rev-vdW-DF2//r2SCAN+rVV10 run on α-AlF3(01-12) at its fivefold site, reaction Al* + 3 F* + pyridine(g) → Al vacancy + AlF3(py)(g) (py = pyridine) at a top Al atom (originally bonded to 5 F), 1.92 nm² cell (remark: not checked against measurements) finished: net reaction energy per atom removed = 2.92 eV
ωB97M-V//r2SCAN+rVV10 run on chlorinated monoclinic HfO2(-111), with 9.2 Cl per nm², reaction Hf* + 4 Cl* + THF(g) → Hf vacancy + HfCl4(THF)(g) at a top Hf atom (originally bonded to 4 O and 3 Cl), 1.31 nm² cell (remark: not checked against measurements; includes the strain of a crowded layer; may include a rearrangement of the surface) finished: net reaction energy per atom removed = 0.74 eV
r2SCAN+rVV10 run on ZrF₄ bulk (C2/c), etch reaction ZrF4(s) + THF(g) → ZrF4(THF)(g) finished: net reaction energy per atom removed = 1.55 eV
rev-vdW-DF2//r2SCAN+rVV10 run on fluorinated α-Al2O3(0001), with 15.3 F per nm², reaction Al* + 3 F* + 3 Hhfac(g) → Al vacancy + Al(hfac)3(g) + 3 HF(g) at a top Al atom (originally bonded to 3 O and 3 F), 1.37 nm² cell (remark: r2SCAN+rVV10 missed its lab check on which materials etch) finished: net reaction energy per atom removed = 2.79 eV
r2SCAN+rVV10 run on HfF₄(100) surface, reaction Hf* + 4 F* + 2 SiBr4(g) → Hf vacancy + HfF2Br2(g) + 2 SiFBr3(g) at a top Hf atom (originally bonded to 6 F), in-plane supercell area: 1.52 nm2 (remark: this method missed its lab check on which materials etch) finished: net reaction energy per atom removed = 2.91 eV
ωB97M-V//r2SCAN+rVV10 run on HfF₄(100) surface, reaction Hf* + 4 F* + PMe3(g) → Hf vacancy + HfF4(PMe3)(g) at a top Hf atom (originally bonded to 6 F), in-plane supercell area: 1.52 nm2 (remark: not checked against measurements) finished: net reaction energy per atom removed = 2.75 eV
rev-vdW-DF2//r2SCAN+rVV10 run on LaF₃ bulk (P-3c1), etch reaction LaF3(s) + 2 H2(g) → LaH2F(g) + 2 HF(g) (remark: only r2SCAN+rVV10 has a lab check's verdict) finished: net reaction energy per atom removed = 8.97 eV